* Cd4Mg2S4TeSe (Cm): DFT-LDA (remark: doubtful: it includes the strain energy of another functional's geometry) mixing energy relative to MgCd2S2Te and MgCd2S2Se in the P3m1 structure 1.793 meV/atom